{"formula": "WBi2O7", "sg": "Pca2_1, #29", "xc": "r2SCAN+rVV10", "net spin moment [μ_B/atom]": 0.00}
{"formula": "Bi4SnCr2", "sg": "P2_1/m, #11", "xc": "r2SCAN+rVV10", "E_f [eV atom⁻¹]": 0.07}
{"formula": "CoAgCsF6", "sg": "P-1, #2", "xc": "r2SCAN+U", "remark": "not an altermagnet", "maximum spin polarization of the current over all directions [%]": 0.00, "maximum altermagnetic spin splitting [eV]": 0.00, "average altermagnetic spin splitting [eV]": 0.000}
{"formula": "NbIn2O5", "sg": "C2/c, #15", "xc": "DFT-r2SCAN", "E_f [eV atom⁻¹]": -2.24}
{"formula": "Zn2HgO3", "sg": "Pc, #7", "xc": "r2SCAN+rVV10", "ρ [g/cm^3]": 8.13, "E_hull (compound itself excluded from the hull) [meV atom⁻¹]": 20, "cohesive energy [eV atom⁻¹]": 3.35}
{"formula": "In2ZnAs2Te (100)", "sg": "Imm2, #44", "xc": "DFT-r2SCAN", "surface formation energy [J m⁻²]": 0.52}
{"formula": "Au4S", "sg": "Pm, #6", "xc": "r2SCAN+rVV10", "calculated bandgap energy [eV]": 0.00}
{"formula": "Li4SbN3 (010)", "sg": "Ibca, #73", "xc": "DFT-r2SCAN", "remark": "may be polar", "surface formation energy [J m⁻²]": 1.58}
{"formula": "GaNi2Ta3", "sg": "Fd-3m, #227", "xc": "DFT-r2SCAN", "net spin moment [μ_B/atom]": 0.00}
{"formula": "Ti4CrFeC4H2", "sg": "P4mm", "case": "double counting: fixed, bands: r2scan, kelvin: 600", "xc": "r2SCAN+DMFT at 600 K with a fixed double counting, paramagnetic", "E_g (DMFT, paramagnetic) [eV]": 0.0}
{"formula": "Li3MnO4", "sg": "P-43m", "xc": "r2SCAN+U", "volume per atom [Å^3/atom]": 10.3}
{"formula": "V6MnMg7O14", "sg": "R-3, #148", "xc": "r2SCAN+U", "volume per atom [Å^3/atom]": 9.7}
{"formula": "FeAsO3", "sg": "R-3, #148", "xc": "r2SCAN+U+rVV10", "calculated bandgap energy [eV]": 1.60}
{"formula": "K3MnGa2O10H4", "sg": "C2, #5", "xc": "DFT-r2SCAN", "ρ [g/cm^3]": 2.85, "E_hull (compound itself excluded from the hull) [meV atom⁻¹]": 49, "cohesive energy [eV atom⁻¹]": 4.05}
{"formula": "TiMn2Si", "sg": "I4/mmm, #139", "xc": "DFT-r2SCAN", "maximum local magnetic moment [μB]": 2.09, "saturation magnetization [T]": 0.49, "Fermi-level spin polarization magnitude [%]": 98, "magnetic energy difference ΔE = E_other − E_FM (lowest-energy other order) [meV per magnetic atom]": 44}
{"formula": "Pt2VTi", "sg": "I4/mmm, #139", "xc": "DFT-r2SCAN", "maximum local magnetic moment [μB]": 1.84, "saturation magnetization [T]": 0.00, "Fermi-level spin polarization magnitude [%]": 0.00, "magnetic energy difference ΔE = E_other − E_FM (lowest-energy other order) [meV per magnetic atom]": -106}